{"formula": "OH-terminated amorphous SiO2 (4.1 OH nm⁻²)", "case": "band of the bend of OH bonded to Si (mixed with the motion of the slab's own bonds; Si-O stretch of OH bonded to Si; one mode per cell) at the reacting site before the step O-H* + SiMe3(OEt) → O-SiMe3* + EtOH, in-plane cell area of 1.5 nm²", "xc": "PBEsol", "remark": "such values missed their lab check in r2SCAN+rVV10; one small patch, and a learned potential made the glass; less sure, as it couples to atoms that were held", "harmonic frequency [1/cm]": 852}